Formula & Symmetry & Theory & Calculated E$_g$ [eV] \\
\hline
MgZnSSe & P3m1 & PBE0@PBE & 3.5 \\